orthorhombic HfTaTiN$_{3}$ (Imm2, #44) | SevenNet-0 (machine-learned potential) | ΔH$_{f}$: -1.5 eV atom⁻¹
orthorhombic Ti$_{2}$Hf$_{3}$Nb$_{2}$C$_{7}$ (Imm2, #44), ε$_{biax}$ = +0.75% in the (001) plane | DFT-PBEsol | unit-cell parameter a: 3.190 Å | unit-cell parameter b: 4.515 Å | lattice parameter c: 22.03 Å | density: 9.429 g cm⁻³ | avg. NN distance r$_{NN}$: 2.222 Å | shortest C–neighbor distance in the first coordination shell: 2.170 Å
monoclinic Al$_{5}$InN$_{4}$As$_{2}$ (Cm, #8) | RPBE | DOS within ~0.4 eV of E$_{F}$: 0.045 states/eV per atom
trigonal Sn$_{2}$Si$_{6}$C$_{7}$Ge (P3m1, #156) | MACE-MPA-0 (machine-learned potential) | stiffness matrix element C44: 43.44 GPa | VRH Poisson's ratio: 0.302 | polycrystalline longitudinal elastic wave velocity v$_{l}$: 6.859 km s⁻¹ | transverse sound velocity v$_{t}$ of the polycrystalline aggregate: 3.651 km s⁻¹ | Debye temperature derived from elastic moduli: 515.0 K